Simulation summary

Q: What does r2SCAN give for Y2Ag3 (space group I4/mmm)?
A: The nearest neighbours (Ag–Ag) is 2.96 Å and the nearest neighbours (Y–Ag) is 3.06 Å.